Ce-substituted wurtzite Zn$_{0.67}$Mg$_{0.33}$O (cation-site fraction 4.17%) with compensating cation vacancies (cation-site fraction 4.17%), zero stress, single Zn$_{28}$Mg$_{16}$Ce$_{2}$O$_{48}$ SQS, homogeneous polarization switching via the nonpolar h-BN-like phase / r²SCAN+rVV10 (remark: not checked against measurements) / ferroelectric switching energy barrier 32.2 meV per formula unit / energy difference between the reversed and initial states at fixed dopant positions -8.6 meV per formula unit / P$_{s}$ along c (ΔP/2) 70.1 μC cm⁻²
a single Ag adatom on bare rutile TiO2(110) / r²SCAN+rVV10 (remark: may depend on the cell and k-mesh; depends on the slab's thickness) / nearest-neighbor O distance at the saddle point of the minimum-barrier hop 2.21 Å / adatom height at the transition state of the easiest hop, relative to the clean surface's outermost atom 1.63 Å / net atomic charge from Bader analysis at the saddle of the easiest hop 0.73 e / absolute value of the Hirshfeld-projected spin moment on the adatom, easiest-hop TS 0.00 μ_B